DFT results

As measured, GaP (F-43m) has a static permittivity of 11.1 (zincblende, 298 K). We ran LDA on zinc-blende GaP (F-43m) and found that its static dielectric constant κ is 13.
When W2AuAl5 (P4/mmm) (+1.5% biaxial strain in the (001) plane, other dimensions held) is calculated with PBEsol (remark: doubtful), the near-Fermi-level density of states (DOS, window half-width ≈ 0.2 eV) is 0.211 states/eV per atom.
When PtH$_4$ (No. 109) (-1% biaxial strain in the (001) plane) is calculated with PBEsol, the volume is 8 Å³/atom.
When Ru5Ir3Ag2 (Cmmm) is calculated with PBE, the calculated density is 14.63 g cm⁻³, the nearest-neighbor distance averaged over all atoms is 2.689 Å, the lattice parameter along the a axis is 3.879 Å, the cell length b is 19.50 Å, the lattice parameter c is 3.896 Å and the average nearest-neighbor distance at the 12-coordinate Ir site is 2.738 Å.
We ran PBE+U on CsNiAlF$_6$ (No. 74) and found that its largest single-site spin moment (m$_{max}$) is 1.850 Bohr magnetons.
When MnFeTi$_4$O$_8$ (No. 216) (-1% biaxial strain in the (001) plane) is calculated with PBEsol, the near-Fermi-level density of states (DOS, window half-width ≈ 0.4 eV) is 0.625 states/eV per atom, the degree of spin polarisation around E$_F$ is -38.71 %, the largest single-site spin moment (m$_{max}$) is 4.159 Bohr magnetons, the energy relative to the unstrained structure is 1.147 meV per atom and the average of the two in-plane principal stresses (tension taken as positive) is -1.585 GPa.
When NbWSe$_4$ (No. 164) (-1.6% biaxial strain in the (0001) plane) is calculated with GFN1-xTB (tight binding), the volume is 18 Å³/atom.
When Sr3SiSe (P3m1) (at 4 GPa) is calculated with PBE, the ΔV/V$_0$ is -13.68 %.
When Co$_3$NiSi$_8$ (No. 166) (+2% biaxial strain in the (10-10) plane) is calculated with PBE, the lattice strain perpendicular to the (10-10) planes is -1.739 %.
We ran PET-OMat-S (machine-learned potential) on LiAsSe2 (R-3m) and found that its formation energy per atom is -0.5 eV atom⁻¹.
We ran PBE+D3(BJ) on ordered CdS$_{0.5}$Se$_{0.5}$ (No. 160) and found that its volume is 27 Å³/atom.
We ran PBEsol on Ba$_2$TiPbO$_6$ (No. 38) (-1.5% uniaxial strain along [100]) and found that its volume is 14 Å³/atom.